First-principles data

Ti3Ta2C4 in C2/m, Pb substituting for Ta, 1 in 6
functional: PET-OMat-S (machine-learned potential)
substitutional energy: 5.0 eV

Zn2STe in R3m, P substituting for S (site 1 of 2), 1 in 8
functional: HSE
remark: doubtful: it includes the strain energy of another functional's geometry
substitutional energy: 2.0 eV

orthorhombic Sc7Te in No. 63, substitutional Br impurity at the Te site (BrTe), 1/4 substitution
functional: r2SCAN+rVV10
substitutional energy: 0.5 eV

B2 CoGa, substitutional Cd impurity at the Ga site (CdGa), 1/16 substitution
functional: PET-OMat-S (machine-learned potential)
substitutional energy: 1.4 eV

hexagonal Mg9Si5 in No. 176, substitutional Cd impurity at the Mg site (CdMg) (4-fold site), 1/18 substitution
functional: r²SCAN
substitutional energy: 0.4 eV

AgHg2AlSe4 in I-42m, Zn substituting for Hg, 1 in 8
functional: DFT-LDA
remark: doubtful: it includes the strain energy of another functional's geometry
substitutional energy: -0.9 eV

tetragonal Hf3Ge2 in No. 127, substitutional Sb impurity at the Hf site (SbHf) (4-fold site), 1/18 substitution
functional: r²SCAN
substitutional energy: 2.6 eV

HfSe in I41md, Pb substituting for Hf, 1 in 18
functional: mBEEF
remark: doubtful: it includes the strain energy of another functional's geometry
substitutional energy: 3.8 eV